[DFT-PBE] AlGaB2N4 (P3m1, No. 156), neutral aluminum-on-boron antisite defect (4-fold site), relative to the pure elements, supercell of 32 atoms (remark: doubtful: it includes the strain energy of another functional's geometry): formation energy = -0.46 eV
[PET-OMat-S (machine-learned potential)] Ga8Te3Se3S2 (Pm, No. 6), neutral missing sulfur atom (site 1 of 2), relative to the pure elements, supercell of 32 atoms (remark: doubtful: it includes the strain energy of another functional's geometry): formation energy = 2.90 eV
[PET-OMat-S (machine-learned potential)] In4PAs3 (R3m), neutral As vacancy (site 2 of 3), 32-atom cell, from the pure elements: formation energy = 2.11 eV
[PET-OMat-S (machine-learned potential)] SnPtSSe3 (P3m1), neutral S vacancy, 24-atom cell, from the pure elements (remark: doubtful: it includes the strain energy of another functional's geometry): formation energy = 1.20 eV